Computed values

crystal & symmetry & system & method & remark & result \\
\hline
oxygen interstitial (O_i) in a-InGaZnO4 quenched at a rate of 3 K/ps & - & at a site where it rests at charge 0 as a peroxide ion, with O bonded to In at 2.19 Å, In at 2.22 Å, Zn at 2.26 Å, and O bonded to Ga at 2.10 Å, Zn at 2.11 Å & HISS & a learned potential made the glass; not checked against measurements, and a related check on crystals missed; a single hole may be bound too weakly; one site in one model & (1-/0) acceptor level below the conduction band 1.28 eV; (2-/1-) double acceptor level below the conduction band 1.98 eV; (1-/0) acceptor level above the valence band 2.38 eV; (2-/1-) double acceptor level above the valence band 1.68 eV \\
titanium aluminum carbide (Ti2AlC) & P63/mmc, hexagonal & point defect V_C (q = 0), C chemical potential set to that of the pure element & PBEsol on rescaled r2SCAN geometries & not checked against measurements & E_form 3.2 eV \\
hexagonal wurtzite Al0.67Sc0.33N with a cation-site Si fraction of 8.33% and an anion-site C fraction of 8.33% & - & fully relaxed, single Al28Sc16Si4C4N44 SQS & PBEsol & not checked against measurements & unit-cell parameter a 3.275 Å; lattice constant c 4.931 Å \\
the reaction CH3C(O)2CC(CH2)O* → CH3C(O)O* + CH2C(C)O* on Rh(211) & - & - & rev-vdW-DF2 & - & length of the breaking C-C bond at the TS 2.10 Å; modulus of the imaginary harmonic frequency of the transition structure on a rigid slab 511 cm^-1; net charge on the adsorbate at the saddle point (Bader partitioning) -1.27 e; ΔE_ZPE‡ for the forward reaction -0.05 eV \\
Cu & Fm-3m, cubic & Al impurity on the (111) surface, (557) vicinal, no reconstruction, ⟨110⟩/{100} steps, terrace width 12.4 Å, Al terrace adatom (hcp hollow), Al–Al separation 7.6 Å along the step direction & PBEsol & - & height h above the ideal (unrelaxed) terrace 1.82 Å; shortest Al-Cu interatomic distance 2.40 Å \\
amorphous oxide of In and Ga in the atomic ratio 3:1 & - & O atom (of a hydroxyl; neighbours In at 2.18 Å (which has 6 O), In at 2.21 Å (5 O), In at 2.24 Å (6 O); H at 0.988 Å; 0.99 Å from the defect) at interstitial H (charge +1; as a hydroxyl; nearest metals In at 2.5 Å, In at 2.6 Å, In at 2.8 Å, In at 2.9 Å and In at 2.9 Å), 1 eV line broadening, absolute energy scale set by the measured peak of ZnO & r2SCAN with half a core hole & such values missed their lab check; a learned potential made the glass & O K-edge absorption onset at a cross section of 0.25 Mb 533.46 eV; centre of gravity of the oxygen K-edge X-ray absorption spectrum over 528–548 eV 540.01 eV; energy of the 1st of 2 peaks in the oxygen K-edge X-ray absorption spectrum 535.4 eV; O K-edge photoabsorption peak location (no. 2 of 2) 540.4 eV \\
gas-phase reaction Hf(CH3)2Cp2 + Si(OH)2(OSiH3)2 → Hf(OSi(OH)(OSiH3)2)(CH3)2Cp + CpH & - & second reactant: a molecular model of a geminal silanol; surface modeled: silica & ωB97X-D3(BJ) & - & reaction entropy ΔS_r (298 K, 1 bar) 11.8 J/(mol K); zero-point vibrational energy contribution to the heat of reaction -7.6 kJ mol⁻¹ \\
alpha-quartz SiO2 & P3221, trigonal & C_Si-K_i pair, charge 0, C1 symmetry, atom: the defect's C, with 3 O and 1 K as neighbours & r²SCAN & - & maximum eigenvalue of the atom's 3×3 on-site Hessian block (all other atoms frozen) 51.2 eV/Å²; self-force constant along the middle principal axis with the rest of the lattice frozen 37.6 eV/Å²; on-site force constant along the softest direction (all other atoms fixed) 25.0 eV/Å² \\
bare m-HfO2(-111) surface & - & surface Hf atom (bonded to 6 O, and to F of the adsorbate; 1.3 Å below the adsorbate-free surface's top heavy atom) beside reacted HF (split into F (on Hf) and H (on O)), surface coverage 0.76 nm⁻² & r2SCAN ΔSCF on r2SCAN+rVV10 geometries & its lab check passed, but had no case like this; its calibration, in a metal, may not carry over; other products may be lower; less sure for a transition metal in a compound & Hf 4f7/2 core-electron binding energy (CEBE) from the adsorbate-free substrate's vacuum level on a scale anchored to one measured line 21.53 eV \\
aqueous cleavage of the Si-Si bond of SiH-Si across the dimer of a nine-atom cage cut from Si(100) and capped with H (a cluster model of silicon) by water & - & pure water, 3 explicit water molecules added, direct reaction, no adduct formed & ωB97M-V/C-PCM//B3LYP-D4 & this method missed its lab check & Gibbs free energy barrier at 25 °C (largest rise from the reactants or any preceding minimum) 106.7 kJ mol⁻¹; per-bond log10 TST rate (rate in s⁻¹) in water alone at T = 25 °C -5.9 \\
diamond cubic Si & Fd-3m & interstitial Ta, net spin 3 μB at charge +2 and 2 μB at charge +1 & HISS & the spin is unsure & offset ΔQ of the potential energy curve minima for charge states +2 and +1 0.93 amu^½ Å; maximum displacement of any atom between the q = +2 and q = +1 geometries 0.05 Å \\
gas-phase ligand exchange SiH3N(CH3)2 + AlH3 → SiH4 + AlH2(N(CH3)2) & - & - & PBE0-D3(BJ)//ωB97X-D3(BJ) & not checked against measurements & ΔH of reaction at 298 K -55.3 kJ mol⁻¹ \\